Simulation summary

DD-PBE0 on HSE06 geometries run on 4H-silicon carbide, defect pair of P on the Si site and a C interstitial (P_Si–C_i), 4H polytype, charge 0, spin 1/2, on the hexagonal site of Si, about Cs symmetry, nucleus: C with 1 C at 1.40 Å, 1 P at 1.67 Å and 2 Si at 1.99 to 2.21 Å, part of the defect and with the most spin finished: isotropic HFCC for ¹³C = 32.3 MHz, dipolar ¹³C hyperfine coupling constant T (A∥ = a_iso + 2T) = 43.5 MHz, spin-up minus spin-down electron count in the atom's Voronoi cell = 0.462 electrons